DFT results

| Formula | Case | Theory | Selectivity |
|---|---|---|---|
| STF-type SiO2 at 320 K and 1 bar | 5% Cl2 in N2 | VASP (rev-vdW-DF2) | 184 |